First-principles data

With r²SCAN+rVV10, we obtain for Bi2CsRb2Tl (space group Ibam) a quadrupole coupling size (Bi) of 719 MHz and a highest NQR line (Bi) of 119 MHz.
With r²SCAN, we obtain for HfTeTi2 (space group Pnma) a net moment of 0.01 μB/atom.
With r²SCAN, we obtain for Ru-99 Moessbauer spectrometry of Mg23RuY6 (space group Fm-3m) an isomer shift against Ru metal (Ru) of 0.48 mm/s and a quadrupole coupling (Ru) of 0.00 mm/s.
With r²SCAN+U shifted to the HSE06 gap, we obtain for Cl6FeLiRb2 (space group Fm-3m) an onset of direct absorption at 10 per μm of 3.39 eV, a direct absorption at 589 nm of 0.00 per μm and an efficiency of an ideal solar cell 0.5 μm thick by direct absorption of 3.3 %.
With r²SCAN, we obtain for Ca2La2Rh (space group P4/mmm) a reflectance (450 nm) of 46 %, a reflectance (550 nm) of 54 %, a reflectance (633 nm) of 62 % and a reflectance (650 nm) of 61 %.
Calculations on F6NaTc (space group P312) with r²SCAN yield a nearest neighbours (Tc–F) of 1.88 Å and a nearest neighbours (Na–F) of 2.29 Å.
With r²SCAN, we obtain for ScTi2N (space group Cmmm) a nearest neighbours (Ti–N) of 2.05 Å and a nearest neighbours (Sc–N) of 2.29 Å.
Calculations on AgPtSr5 (space group P21/m) with r²SCAN yield a field gradient Vzz (Ag) of -3.17 ×10²¹ V/m² and a field gradient's asymmetry (Ag) of 0.08.
With r²SCAN, we obtain for HfMo6V5 (space group Immm) a unscreened plasma energy of free electrons of 6.53 eV, a least unscreened plasma energy over polarisations of 5.62 eV, a lowest plasmon of 11.25 eV, a plasmonic quality −ε1/ε2 at 633 nm of 0.04, a sunlight absorbed by an opaque piece of 32 % and a daylight through a 10 nm film of 15 %.
Calculations on AuNb2S6 (space group C2/m) with r²SCAN+rVV10 yield a permittivity at 633 nm (ε1) of 11 and a permittivity at 633 nm (ε2) of 5.5.
Calculations on Cl4GaHg2Na (space group P1) with HSE yield a calculated band gap of 2.86 eV.
With r²SCAN, we obtain for Y2Au3Al4Ge (space group P-4m2) a states at the Fermi level per eV per atom of its element (Y 4d) of 0.64, a states at the Fermi level per eV per atom of its element (Au 5d) of 0.072, a states at the Fermi level per eV per atom of its element (Al 3p) of 0.25, a states at the Fermi level per eV per atom of its element (Ge 4s) of 0.083 and a states at the Fermi level per eV per atom of its element (Ge 4p) of 0.20.